DFT results

Crystal  Symmetry  Case  Method  Remark  Result
Pd2InSb  -  (100) film, about 8 Å thick (on the ordered crystal's own axes)  DFT (PBE)  -  lattice constant a 5.267 Å; unit cell dimension b 5.659 Å; ⟨d_NN⟩ 2.710 Å; vertical distance between the top and bottom atoms 5.478 Å
CdZnO2  No. 160  (11-20)-oriented surface, 3.4 Å thick  PBEsol+D3  -  valence band maximum below the vacuum level 5.36 eV
TiBiFeRuO6  R3  -  r2SCAN meta-GGA  -  net spin moment 0.50 μB/atom
BaSrZrTiO6  I-4  -  MACE-MPA-0+D3(BJ) (machine-learned potential)  -  VRH shear modulus G 80.77 GPa; E_VRH 207.4 GPa; maximum zone-centre vibrational frequency of the computational cell 783.0 cm-1; ν_VRH 0.284; polycrystalline P-wave velocity 6.890 km s⁻¹; transverse wave speed c_T in a polycrystalline solid 3.784 km s⁻¹
TiMoS2Te2  No. 156  Cl atom occupying a S lattice site (next to 3 Mo), 1 out of 8  MACE-MPA-0 (machine-learned potential)  doubtful: it includes the strain energy of another functional's geometry  substitutional energy 0.20 eV
Ca2Au2Pb  No. 127  -  PBEsol+D3(BJ)  -  theoretical bandgap energy 0.00 eV
TaNbAs2P2  Cm  -  DFT (PBEsol)  -  average distance between P and its 6 nearest neighbours 2.645 Å
ScInN2  No. 123  (110)-oriented surface, 11.4 Å thick  DFT (PBEsol)  -  ⟨d_NN⟩ 2.232 Å; slab thickness d between the centres of the outermost atoms 9.213 Å; minimum atomic pair distance r_min 2.157 Å
LuSc2TaO7  No. 20  -  DFT (PBE)  doubtful: it includes the strain energy of another functional's geometry  heat of formation -3.29 eV/atom
AgIn2  -  slab cut parallel to the (101) plane, ~9 Å thick, outermost In replaced by Mg  DFT (PBE)  -  theoretical bandgap energy 0.00 eV
PtTe  No. 166  (10-11)-oriented surface, 6.8 Å thick  DFT (PBEsol)  -  ⟨d_NN⟩ 2.586 Å; slab thickness d between the centres of the outermost atoms 4.923 Å; minimum atomic pair distance r_min 2.547 Å
RhIr3O8  No. 65  neutral Ir vacancy defect (site 2 of 2), 24-atom cell, μ_i = μ_i(pure element)  PET-OMat-S (machine-learned potential)  -  energy of formation 3.21 eV
SrYCoO4  No. 107  Ba atom occupying a Sr lattice site, 1 out of 5  r2SCAN meta-GGA  doubtful: the average over energy may be far from the value at the Fermi level itself, and can even change the other way  DOS within ~0.4 eV of E_F 0.033 states/eV per atom
ZrPtSe3Te  No. 8  2D sheet, 1 layer thick  rev-vdW-DF2  doubtful: it includes the strain energy of another functional's geometry  heat of formation -0.64 eV/atom
Na2GeO3  Cmc21  -  AM05  -  heat of formation -1.76 eV/atom
HfPtSi  No. 62  (001)-oriented surface, 15.0 Å thick  vdW-DF2  doubtful: it includes the strain energy of another functional's geometry  surface energy per unit area 1.81 J m⁻²